Simulation summary

Formula  Symmetry  Method  Result
Y2GaSn  P2_1/m, #11  PBEsol  magnetic moment per atom 0.00 μ_B/atom
Sr3Pt2Zn  Pnma, #62  PBEsol  modulus of elasticity in shear 19 GPa; Young's modulus E 50 GPa
(0001)-oriented TbSbTe3 surface  R3m, #160  r²SCAN+rVV10  γ_surf 0.19 J m⁻²
La8Sc7MoO24  P-1, #2  HSE06  ΔHf -3.55 eV/atom